Q: What does vdW-DF3-opt2 give for In6Al2Sb3P3As2 in Cm (remark: doubtful: it includes the strain energy of another functional's geometry)?
A: The alloy formation enthalpy from the Amm2 parent compounds In3AlP3As and In3AlSb3As is 40.97 meV per atom.